Simulation summary

C7H19IN2 in P21 by r2SCAN+rVV10 -> effective mass of electrons at an angle of 3° to the normal of the ab plane 1.3 m0, electron mass parallel to the b-axis 2.8 m0, electron effective mass at 3° from the a axis 2.9 m0
phosphorus triiodide (PI3) in P6_3 by r2SCAN+rVV10 -> electron effective mass in the ab plane 1.1 m0, electron mass parallel to the c-axis 1.9 m0
RbSnF3 in Pmmn by r2SCAN+rVV10 -> electron effective mass along a 0.51 m0, electron mass parallel to the b-axis 0.67 m0, electron mass parallel to the c-axis 20 m0
La(H2PO2)3·H2O in P-1 by r2SCAN+rVV10 -> effective mass of electrons at an angle of 11° to the normal of the ab plane 4.0 m0, electron mass 20° off the [110] direction 6.2 m0, electron effective mass at 17° from the a axis 9.0 m0